Simulation summary

With r²SCAN with HSE06 band edges, we obtain for Cd on Al's site in zinc-blende AlAs (F-43m) (with the pure elements as reservoirs) (remark: not checked against measurements) a defect formation energy at mid-gap of 1.33 eV and a most stable charge state with the Fermi level at midgap of -1 e. With rev-vdW-DF2, we obtain for the reaction HCOOH* → COOH* + H* on Mo(110) precovered with 8.9 Cl per nm² (1.12 nm² cell) (remark: the layer rearranges into a higher form than its reference, and a lower one may exist) a r(C···H) of the scissile bond in the transition structure of 1.49 Å, a TS imaginary mode frequency with a frozen slab (absolute value) of 629 1/cm, a q_ads(TS), net Bader charge of -0.85 e and a ΔZPE‡ (forward) of -0.13 eV.